Calculated properties

Formula & Space group & Functional & Formation energy from the elements [eV/atom] \\
\hline
tetragonal Ta$_{3}$W$_{2}$ & I4/mmm & r²SCAN+rVV10 & -0.09 \\
triclinic Ba$_{15}$VP$_{48}$ & P1 & r²SCAN+rVV10 & -0.78 \\
orthorhombic Sr$_{2}$CaAlO$_{4}$F & Fmmm & r²SCAN & -3.39 \\
monoclinic ZrNbSe$_{4}$ & P2/m & r²SCAN+rVV10 & -1.23 \\
tetragonal ZrBe$_{8}$Sn$_{7}$As$_{16}$ & I-4 & r²SCANh & -0.28 \\
Ba8AlRh7F40 & P-1 & r²SCAN & -2.98 \\
tetragonal PrHgSn$_{2}$ & P4/mmm & r²SCAN+rVV10 & -0.56 \\
orthorhombic Y$_{2}$Co$_{2}$Al & Immm & r²SCAN & -0.27 \\
tetragonal ScAgSn$_{2}$ & P4/mmm & r²SCAN & -0.32 \\
monoclinic lithium gadolinium double molybdate & P2/c & r²SCAN & -2.57 \\
trigonal MgZn$_{4}$Te$_{5}$ & P3m1 & HSE06 & -0.69 \\
tetragonal spinel lithium zinc niobate & - & HSE06 & -2.35 \\